orthorhombic cupric selenide (CuSe) (Pmmn, No. 59), two-dimensional (2D) nanosheet, 1L / r²SCAN+rVV10 / WF: 5.1 eV
TaAsBr, Ge_{As} defect in a sheet, 14.3% Ge doping / PBE (remark: doubtful) / WF: 3.7 eV
Zr2PbSi (Pmn21), (100) surface, 8.0 Å film / PBE / WF: 3.8 eV
orthorhombic TiCrH(010) (Amm2, No. 38), d_slab = 8.0 Å / PBEsol (remark: doubtful) / WF: 3.8 eV